Computed values

r2SCAN predicts that Zr on Al's site in Al7BN8 (space group Cm) (an ordered alloy, on the 4b site with 4 N neighbours at a mean 1.90 Å) has a Bader charge on Zr for defect charge state q = +1 of 2.30 e, a Bader charge on Zr for defect charge state q = 0 of 1.98 e and a Bader charge on Zr for defect charge state q = -1 of 1.50 e.
r²SCAN+rVV10 predicts that a top Zr atom (originally bonded to already come out onto the surface, 6.4 Å from its site, and has 6 F) carrying 3 I (the surface has 3 F fewer) on F-terminated m-ZrO<sub>2</sub>(-111) (18.0 F nm⁻²) (1.33 nm² cell of a rebuilt version of the surface) (remark: the surface has many rebuilt forms, and lower ones may exist; the surface is metastable, as it has a lower form) has a QTAIM charge of the Zr atom of 2.29 e, a Q<sub>Bader</sub>(ligands, total) of -1.47 e, an outward atomic displacement of Zr of 0.03 Å, a shortest surface bond of the Zr atom of 2.19 Å and a residual coordination number of the Zr atom to the surface of 3.
r2SCAN gives Zr substituting for Ta in orthorhombic Ta<sub>3</sub>N<sub>5</sub> (at the 4c position, 6 × N at ⟨d⟩ = 2.08 Å) a Bader charge on Zr for defect charge state q = +3 of 2.37 e and a Bader charge on Zr for defect charge state q = -1 of 2.45 e.
r2SCAN gives Zr substituting for Ga in α-Ga<sub>2</sub>O<sub>3</sub> a Bader charge on Zr for defect charge state q = +1 of 2.68 e.
r²SCAN+rVV10 predicts that a top Zr atom (originally bonded to 6 F) carrying 3 hfac (the surface has 3 F fewer) on β-ZrF4(100) (1.54 nm² cell) (remark: a state may be metastable; crowded by its periodic images) has a QTAIM charge of the Zr atom of 2.93 e, a Q<sub>Bader</sub>(ligands, total) of -2.02 e, an outward atomic displacement of Zr of 0.18 Å, a shortest surface bond of the Zr atom of 2.09 Å and a residual coordination number of the Zr atom to the surface of 5.
r²SCAN+rVV10 gives a top Zr atom (originally bonded to already come out onto the surface, 6.4 Å from its site, and has 6 F) carrying 1 TMEDA (TMEDA = tetramethylethylenediamine) on F-terminated m-ZrO<sub>2</sub>(-111) (18.0 F nm⁻²) (1.33 nm² cell of a rebuilt version of the surface) (remark: the surface has many rebuilt forms, and lower ones may exist; the surface is metastable, as it has a lower form) a QTAIM charge of the Zr atom of 2.75 e, a Q<sub>Bader</sub>(ligands, total) of 0.30 e, an outward atomic displacement of Zr of -1.35 Å, a shortest surface bond of the Zr atom of 2.09 Å and a residual coordination number of the Zr atom to the surface of 4.
r²SCAN+rVV10 predicts that Zr substituting for W in 2H-WSe<sub>2</sub> (space group No. 194) (remark: this charge state isn't settled) has a Bader charge on Zr for defect charge state q = 0 of 1.77 e.
r2SCAN gives Zr substituting for Be in wurtzite BeO (space group No. 186) (remark: may be far off, from a poor partition) a Bader charge on Zr for defect charge state q = +2 of 2.57 e, a Bader charge on Zr for defect charge state q = +1 of 2.07 e, a Bader charge on Zr for defect charge state q = 0 of 1.55 e, a Bader charge on Zr for defect charge state q = -1 of 0.93 e, a Bader charge on Zr for defect charge state q = -2 of 0.65 e and a Bader charge on Zr for defect charge state q = -4 of 1.43 e.
r²SCAN+rVV10 predicts that a top Zr atom (originally bonded to 6 F) carrying 3 acac (the surface has 3 F fewer) on ZrF<sub>4</sub> (β polymorph), (-111) surface (A = 1.80 nm² per surface cell) has a QTAIM charge of the Zr atom of 2.79 e, a Q<sub>Bader</sub>(ligands, total) of -1.76 e, an outward atomic displacement of Zr of 1.27 Å, a shortest surface bond of the Zr atom of 2.21 Å and a residual coordination number of the Zr atom to the surface of 3.
r2SCAN predicts that Zr on Ti's site in anatase TiO2 (space group I41/amd) has a Bader charge on Zr for defect charge state q = 0 of 2.68 e.
r²SCAN+rVV10 predicts that Zr substituting for Mo in 2H-MoSe<sub>2</sub> (remark: this charge state isn't settled) has a Bader charge on Zr for defect charge state q = 0 of 1.78 e.
HSE06 predicts that substitutional defect Zr_Mo in an unsupported 2H-MoTe<sub>2</sub> sheet one monolayer thick (remark: such sites, shapes and spins missed their lab check) has a q<sub>Bader</sub>(Zr), charge state -1 of 1.60 e, a total spin moment, charge state -2 of 0.0 Bohr magnetons, a distance from Zr to the nearest Te atom, charge state q = -2 of 2.83 Å and a q<sub>Bader</sub>(Zr), charge state -2 of 1.58 e.
r2SCAN predicts that Zr substituting for C in 4H-SiC (substitutional site 2a, coordination number 4 with Si ligands, mean bond length at the site 1.89 Å) has a Bader charge on Zr for defect charge state q = +4 of 1.34 e, a Bader charge on Zr for defect charge state q = +3 of 1.29 e, a Bader charge on Zr for defect charge state q = +2 of 1.21 e, a Bader charge on Zr for defect charge state q = +1 of 1.05 e, a Bader charge on Zr for defect charge state q = 0 of 0.87 e and a Bader charge on Zr for defect charge state q = -1 of 1.04 e.
r2SCAN gives Zr substituting for Y in rhombohedral YOF (remark: this charge state isn't settled; may be far off, from a poor partition) a Bader charge on Zr for defect charge state q = -1 of 1.98 e and a Bader charge on Zr for defect charge state q = -3 of 1.92 e.
r2SCAN predicts that Zr on Mg's site in rutile MgF2 (space group P42/mnm) has a Bader charge on Zr for defect charge state q = +2 of 2.93 e, a Bader charge on Zr for defect charge state q = +1 of 2.34 e and a Bader charge on Zr for defect charge state q = 0 of 1.72 e.
r2SCAN gives Zr substituting for Al in monoclinic Al<sub>7</sub>ScN<sub>8</sub> (space group No. 8) (ordered alloy, Wyckoff position 2a, coordinated by 4 N at an average distance of 1.91 Å) (remark: this charge state isn't settled) a Bader charge on Zr for defect charge state q = -1 of 1.66 e.